Computed values

[r²SCAN+rVV10] slab model of the monoclinic Hf0.5Zr0.5O2 (110) surface (P21/c, free-standing, 8 cation layers), Hf/Zr alternating plane by plane, after adsorption of 1 HCl per side per 38 Å² cell (remark: not checked against measurements; sensitive to the arrangement of H): magnitude of the vacuum potential step across the slab = 0.13 eV, ionization potential change ΔI compared with the bare slab (bulk valence band top to vacuum level, both faces averaged) = 2.02 eV